Computed values

Q: What does r2SCAN give for O vacancy near the amorphous HfO₂/amorphous In₃GaZn₂O₈ interface (layer: amorphous In₃GaZn₂O₈, distance from interface 2: 0.7 Å, bonded atoms: 1 Hf + 3 In) (remark: one site in one model; shallow levels aren't counted; a lower structure may be missing)?
A: The stable charge q between the valence and conduction band edges of a-In₃GaZn₂O₈ is 2 e.

Task: estimate the HISS result for Ge substituting for In near the a-Al₂O₃/a-In₃GaZn₂O₈ interface (a-In₃GaZn₂O₈ side of interface 1, d = 2.3 Å) (remark: one site in one model; shallow levels aren't counted).
Answer: stable charge q between the valence and conduction band edges of a-In₃GaZn₂O₈ 1 e